Simulation summary

Compound; Symmetry; System; Theory; Remark; Result
SiO2 glass with six Si atoms per OH group (represented by Si36O75H6); -; reaction Si-O + H2 → Si-H + H-O of one molecule with one Si-O bond, representative scissile bond of 1.61 Å, attacked Si center 4-fold coordinated by O, departing O 2-fold by Si with a bond angle of 157°; PBE0-D3(BJ) on r2SCAN+rVV10 geometries; "barely checked against measurements; the glass is a bond-switching model; probably about 0.2 eV too low, to judge by coupled cluster on molecules"; "energy of the transition state with respect to the separated reactants (free molecule and glass) 2.58 eV; activation barrier ΔE‡ referenced to the molecule's most stable precursor state at the bond 2.24 eV"
gaseous TiCl3(OEt); -; -; PBE0-D3(BJ); -; "electric dipole moment 3.96 D; highest occupied molecular orbital (HOMO) energy -9.01 eV; calculated H-L gap 6.17 eV; ZPVE 196.3 kJ/mol; S°(298 K) 435 J/(mol K); ω of the strongest IR band (harmonic) 1190 cm-1"
am-Ga2O3; -; "Ga atom (neighbours O at 1.84, 1.89, 1.92 and 2.11 Å; H at 1.71 Å; nearest metal Ga at 2.90 Å; 1.71 Å from the defect) at an O vacancy holding one H (charge 0; as H on metal; the missing O was bonded to 4 Ga; nearest metals Ga at 1.6 Å, Ga at 2.0 Å, Ga at 2.2 Å, Ga at 2.2 Å and Ga at 3.3 Å)"; r2SCAN; "a learned potential made the glass; it may ionize in a larger cell; this form is never the stable one in HSE06"; "Ns↑ − Ns↓ in the atom's PAW sphere 0.025 electrons; p-projected spin density integrated over the atomic PAW sphere 0.028 electrons; d spin density integrated over the atom's PAW sphere 0.007 electrons"
hcp Ru(0001) / B32 LiAl(110) junction; -; stack order bottom → top, 14:3 coincidence-lattice match, strained by at most 2.2%, twist angle 4° between consecutive crystals' close-packed rows; LAK + Landauer transport; "the same calculation in r2SCAN missed its lab check on sharp joins of pure metals; an idealized interface; sensitive to the cell, as the crystal has few channels; a lower structure may exist"; "RA 20.6 fΩ m²; electron reflection coefficient R (mean), bottom Ru side incidence 97.7 %; average electron reflection probability on incidence from the upper LiAl 65.6 %; Landauer G/A 0.03959 ×10¹⁵ S/m²"
bcc Ta(110) / C11b MoSi2(110) junction; -; stack order bottom → top, 7:3 coincidence-lattice match, strained by at most 1.6%, twist angle 6° between consecutive crystals' close-packed rows; PBEsol; "the same calculation in r2SCAN missed its lab check; an idealized interface"; work of adhesion between lower Ta and upper MoSi2 4.57 J m⁻²
amorphous SiOCN with 11% H (modelled as Si40O40N18C10H14); -; one Xe atom, at one cell's bottleneck, in a ring of 9 Si, 6 N and 3 O atoms, centred 1.75 Å from the nearest atom of the undisturbed glass, closest contact Xe to H 2.48 Å; r2SCAN+rVV10; "not checked against measurements; the glass is a bond-switching model"; "activation energy for permeation, from the gas phase to the top of the easiest path through the glass 2.40 eV; Ea for diffusion (highest transition state on the easiest route through the glass vs. the most stable site) 2.76 eV; ΔZPE (permeation barrier) 0.02 eV"
a-InGaZnO4 (cooling rate 270 K/ps); -; "O atom (bonded to 2 In, 1 Ga and 1 Zn; 3.98 Å from the defect) at an O vacancy (charge +2; the missing O was bonded to 1 In and 2 Ga; nearest metals Ga at 2.1 Å, In at 2.2 Å, Ga at 2.4 Å, Zn at 3.0 Å and Ga at 3.0 Å)"; HSE06 on r2SCAN geometries; "such values missed their lab check; a learned potential made the glass; includes a lasting rearrangement of the glass"; ¹⁷O quadrupole coupling C_Q (eQV_zz/h) 3.46 MHz
diamond-cubic germanium; -; F_i, energetically preferred configuration in each charge state; HSE06; -; "trace of the relaxation volume tensor for q = -1, EF at the VBM 6.2 Å³; charge-state -1 relaxation volume, Fermi level pinned to the conduction band edge -2.0 Å³; strain derivative of the defect formation energy, dE_f/dε, for biaxial tension in the (001) plane, q = -1, EF at the VBM -37 meV/%; strain derivative of the defect formation energy under uniaxial tension along [110], charge state -1, Fermi level at the VBM -18 meV/%"
the reaction BHOH* → BH* + OH* on Mo(111); -; -; rev-vdW-DF2; -; "breaking B-O bond distance at the TS 1.98 Å; abs(ν_imag) at the TS, rigid slab 294 cm-1; Q_ads^TS (Bader, net) -1.09 e; zero-point vibrational energy correction to the forward reaction barrier -0.07 eV"
Si_Sc substitutional defect at the coincidence-site interface of Al3Sc(111) and Ta-terminated WC-structured TaN(0001); -; 1 solute per 0.87 nm², 1:4 surface unit cell match, twist angle 0°, TaN strain -1.6% and -1.6%; RPBE; "not checked against measurements; an idealized interface, with no sites tried inside the TaN"; segregation energy at the most stable site, relative to a substitutional site in bulk Al3Sc (negative = favorable segregation) -0.96 eV
breakup of the free ZrCl2(NH2)2⁻ ion into separated ZrCl2(NH2) and NH2⁻ fragments; -; -; ωB97M-V//ωB97X-D3(BJ); not checked against measurements; fragmentation energy at 0 K 4.07 eV
hydroxylated rutile SnO2(110), with 4.7 terminal OH and 4.7 bridging OH per nm², after adsorbing 0.8 HF per nm²; -; removal of one surface atom as H2O(g), periodic surface cell, 1.29 nm² in area; rev-vdW-DF2//r2SCAN+rVV10; "not checked against measurements; an upper bound; sensitive to the slab's thickness"; energy required for removal at the least strongly held site found, any ligands being taken from the surface 0.59 eV
tetragonal (P42/nmc) ZrO2 with Ga on 3.12% of the cation sites and F on 1.56% of the anion sites; -; stress-free, one quasi-random Zr31GaO63F cell; HSE06 on r2SCAN+rVV10 geometries; not checked against measurements; calculated electronic band gap (counting any defect levels) 5.76 eV
H-free a-SiO_xC_y with 9 at.% C (cell composition Si42C10O64); -; one Kr atom, in the ring of 12 Si, 1 C and 11 O forming one cell's limiting constriction, whose centre lies 2.78 Å from the nearest atom of the undistorted network, shortest contact 2.90 Å for Kr···O; transition-state theory on r2SCAN+rVV10; "not checked against measurements; the glass is a bond-switching model; may hold only below about 10^4 Pa; uncertain by an order of magnitude or more; a real film may be far more permeable"; log₁₀ gas permeability in mol·m/(m²·s·Pa), that cell, dilute limit, 25 °C -15.5
the gas-phase dissociation CoCl2(OH2) → CoCl(OH2) + Cl; -; -; ωB97M-V//ωB97X-D3(BJ); not checked against measurements; bond dissociation energy at 0 K 3.75 eV
lead monosulfide (PbS); Fm-3m; (1 1 0)-oriented surface, 16.9 Å slab model cleaved along a stepped path, 5.98 Å by 8.45 Å cell, Pb atom 1.85 Å deeper than the atom nearest the vacuum; r2SCAN; may depend on the slab's thickness; "Bader charge 1.03 e; d_min(Pb-S) 2.73 Å"